First-principles data

compound & space group & theory & remark & result \\
\hline
ordered SrSe$_{0.2}$S$_{0.8}$ & C2/m, No. 12 & r2SCAN+rVV10 & - & C$_{44}$ 31.2 GPa; C$_{55}$ 38.1 GPa; C$_{66}$ 47.8 GPa; C$_{15}$ -4.7 GPa; C$_{25}$ -10.1 GPa; C$_{35}$ 14.6 GPa \\
PuNiC$_2$ & Amm2, No. 38 & r2SCAN meta-GGA & - & average Bader volume of Pu 18.8 Å3; average Bader volume of Ni 11.8 Å3; average Bader volume of C 10.1 Å3 \\
BaAuIn$_2$Sn & I4mm, No. 107 & r2SCAN meta-GGA & - & λ at the reflectance dip 520 nm; minimum reflectance of the dip 56 % \\
Ba3In2Sn9 & Immm & r2SCAN meta-GGA & - & mean atoms-in-molecules (AIM) charge on Ba 1.25 e; mean atoms-in-molecules (AIM) charge on In -0.07 e; mean atoms-in-molecules (AIM) charge on Sn -0.40 e \\
Zr$_2$TiIr$_9$ & P4/mmm, No. 123 & r2SCAN meta-GGA & - & Fermi-level DOS including spin-orbit effects 0.68 per eV per atom; E$_{coh}$ with spin-orbit coupling 6.89 eV per atom \\
Cs$_2$Sc$_2$TiSe$_6$ & C2/m, No. 12 & HSE06 hybrid DFT & - & computed E$_g$^dir 1.72 eV; computed E$_g$^SOC 1.27 eV; computed spin-orbit-corrected direct band-gap energy 1.56 eV \\
KNaNbOF$_5$ & P4/nmm, No. 129 & r2SCAN meta-GGA & - & K 3p electron count per atom (filled states) 6.0; DOS-weighted average of E − E$_{VBM}$ over occupied K 3p states -9.85 eV; Nb 4d electron count per atom (filled states) 2.4; DOS-weighted average of E − E$_{VBM}$ over occupied Nb 4d states -2.77 eV; O 2p electron count per atom (filled states) 4.6; DOS-weighted average of E − E$_{VBM}$ over occupied O 2p states -0.25 eV \\
TlReF$_6$ & C2/m, No. 12 & r2SCAN meta-GGA & - & slope of E$_g$ versus pressure -43.5 meV/GPa; computed slope of E$_g$ versus the natural logarithm of volume 0.87 eV; computed direct-gap volume deformation potential a$_V$ 0.50 eV; volume scaling exponent of the magnetic moment 0.03; bulk modulus 20.1 GPa \\
zirconyl fluoride & Pnna, No. 52 & r2SCAN meta-GGA & - & mean atoms-in-molecules (AIM) charge on Zr 2.76 e; mean atoms-in-molecules (AIM) charge on O -1.23 e; mean atoms-in-molecules (AIM) charge on F -0.76 e \\
K$_2$TeO$_2$F$_4$ & I4/m, No. 87 & r2SCAN meta-GGA & - & bulk modulus 18 GPa \\
Al$_6$C$_3$N$_2$ & R$\bar{3}$m, No. 166 & HSE06 + SOC & - & effective DOS N$_v$ (T = 300 K) 1.9e+20 cm⁻³ \\
Ti$_4$Fe$_7$Ge$_6$ & Im$\bar{3}$m, No. 229 & r2SCAN meta-GGA & - & EFG tensor eigenvalue V$_{zz}$ for Ti 6.64 ×10²¹ V/m²; (V$_{xx}$ − V$_{yy}$)/V$_{zz}$ at the Ti site 0.02; Ti NQCC (absolute value) 39.7 MHz; highest Ti NQR frequency 8.50 MHz; EFG tensor eigenvalue V$_{zz}$ for Ge -2.86 ×10²¹ V/m²; (V$_{xx}$ − V$_{yy}$)/V$_{zz}$ at the Ge site 0.83 \\
Ta$_2$OsB$_2$ & P4/mnc, No. 128 & r2SCAN meta-GGA & - & C$_{11}$ 595 GPa; C$_{12}$ 157 GPa; C$_{13}$ 238 GPa; C$_{33}$ 450 GPa; C$_{44}$ 200 GPa; C$_{66}$ 193 GPa \\
Ca$_2$Pt$_4$Si$_3$Sb & P$\bar{4}$m2, No. 115 & r2SCAN meta-GGA & - & optical reflectivity R at 450 nm 52 %; optical reflectivity R at 550 nm 55 %; optical reflectivity R at 633 nm 66 %; optical reflectivity R at 650 nm 66 % \\
Ag$_6$SiO$_4$(SO$_4$) & I4$_1$/amd, No. 141 & r2SCAN meta-GGA & - & bulk modulus 86 GPa \\
Sr$_2$CaSn$_2$ & C2/m, No. 12 & r2SCAN meta-GGA & - & minimum Sn–Sn interatomic distance 2.99 angstrom; shortest Ca–Sn distance 3.16 angstrom; shortest Sr–Sn distance 3.39 angstrom \\
CrVSe$_3$ & P2$_1$/m, No. 11 & r2SCAN meta-GGA & - & electron band mass 1.80 m_0 \\
CaSnSe$_2$ & P4/mmm, No. 123 & r2SCAN+rVV10 & - & solar energy absorption of an opaque layer 55 %; visible light transmittance of a 10 nm film 24 %; bandwidth of hyperbolic dispersion 0.00 eV; average interband ε₂ between 800 and 2500 nm 9.6 \\
SrPdZn$_6$ & P4/mmm, No. 123 & r2SCAN meta-GGA & - & Pd NQCC (absolute value) 22.5 MHz; highest Pd NQR frequency 6.74 MHz \\
NiSnGe & F-43m & r2SCAN meta-GGA & - & ΔH$_f$ -0.09 eV per atom \\
Na$_2$PuBr$_5$ & Cmcm, No. 63 & r2SCAN+U & - & ΔH$_f$ -1.85 eV per atom \\
Ba$_3$Pd$_3$Ga & C2/m, No. 12 & r2SCAN meta-GGA & - & average Bader volume of Ba 30.2 Å3; average Bader volume of Pd 31.5 Å3; average Bader volume of Ga 20.5 Å3 \\
SnMo$_5$O$_8$ & P2$_1$/c, No. 14 & r2SCAN+U & - & atomic volume 13.1 Å^3/atom \\
zinc sulfate & F$\bar{4}$3m, No. 216 & HSE06 hybrid DFT & - & computed E$_g$^dir 6.50 eV; computed E$_g$^SOC 6.49 eV \\
La$_2$Cu$_2$In & Cmmm, No. 65 & r2SCAN meta-GGA & - & La 5d electron count per atom (filled states) 2.3; DOS-weighted average of E − E$_F$ over occupied La 5d states -1.99 eV; La 4f electron count per atom (filled states) 0.2; DOS-weighted average of E − E$_F$ over occupied La 4f states -1.44 eV; Cu 3d electron count per atom (filled states) 9.7; DOS-weighted average of E − E$_F$ over occupied Cu 3d states -3.24 eV \\
La$_2$Ru$_7$B$_8$ & P4$_2$/m, No. 84 & r2SCAN meta-GGA & - & bare plasma frequency ω$_{pl}$ 1.49 eV; r.m.s. Fermi speed 3.08 ×10⁵ m/s; product of resistivity and mean free path 83.4 ×10⁻¹⁶ Ω m²; lowest plasma frequency ω$_p$ 0.83 eV; largest principal value of ω$_p$ 2.31 eV; electrical resistivity times electron mean free path (ρ·λ) for transport along the best axis 41.5 ×10⁻¹⁶ Ω m² \\
K2PdBr4Cl2 & C2/m & r2SCAN+rVV10 shifted to the HSE06 gap & - & index of refraction at 589 nm approximately perpendicular to the bc-plane 2.55; refractive index (589 nm, 7° from c) 2.97; n$_b$(589 nm) 3.19 \\
K$_2$NdYS$_4$ & P2/m, No. 10 & r2SCAN+rVV10 & 4f levels left out & energy above the hull (EAH) 5 meV atom⁻¹; calculated density 3.45 g/cm³ \\
Pd$_3$Te$_2$Se$_2$ & C2/m, No. 12 & r2SCAN meta-GGA & - & ρλ along the worst axis 31.6 ×10⁻¹⁶ Ω m² \\
RaPb$_2$O$_2$Te & P2$_1$/m, No. 11 & r2SCAN+rVV10 & - & EFG tensor eigenvalue V$_{zz}$ for Ra 10.5 ×10²¹ V/m²; (V$_{xx}$ − V$_{yy}$)/V$_{zz}$ at the Ra site 0.21; EFG tensor eigenvalue V$_{zz}$ for O 6.00 ×10²¹ V/m²; (V$_{xx}$ − V$_{yy}$)/V$_{zz}$ at the O site 0.77; O NQCC (absolute value) 3.71 MHz; highest O NQR frequency 1.02 MHz \\
CaBi & P6$_3$/mmc, No. 194 & r2SCAN+rVV10 & - & atomic volume 34.2 Å^3/atom \\
Mg5In & Cm & r2SCAN meta-GGA & - & mean atoms-in-molecules (AIM) charge on Mg 0.43 e; mean atoms-in-molecules (AIM) charge on In -2.13 e \\